DFT-PBEsol predicts that a neutral Sc-site vacancy (VSc) in cubic YScFe4 (space group F-43m, cubic) (24 atoms per supercell, pure elements as reference) has a formation energy of 2.8 eV.

DFT-r2SCAN gives θ-tantalum nitride (11-20) (5.9 Å thick film) a surface energy of 3.4 J/m².

MACE-MPA-0 (machine-learned potential) predicts that orthorhombic CaHfSi2 (010) (space group Amm2, orthorhombic) (8.0 Å thick film) has a surface energy of 1.4 J/m².

optB88-vdW gives orthorhombic germanium monosulfide (space group Pnma, orthorhombic) a formation energy of -0.5 eV per atom. As measured, it has a formation enthalpy of -69 kJ/mol (orthorhombic).

DFT (LDA) predicts that a (110) film of Ra (about 11 Å thick, with Mo for the outermost Ra) has a density of states within about 0.2 eV of the Fermi level of 7.251 states/eV per atom and a largest spin moment on one atom of 0.000 μB.

PBE0@PBE gives tetragonal CsRb3I2Br2 (space group I4/mmm, tetragonal) a calculated band gap of 5.5 eV.

revTPSS predicts that orthorhombic Cd3SSeTe (space group Imm2, orthorhombic) has a mean electron effective mass of 0.08 electron masses.

DFT-PBE predicts that fcc cobalt (110) (11.2 Å thick film) has a net magnetic moment of 1.7 μB per atom.